Task: estimate the hybrid DFT (HSE06) result for ZnIn2SnN4 (space group Pmn2_1) (carriers: holes).
Answer: smallest HSE06 direct gap between the top two valence bands near the band edge 0.01 eV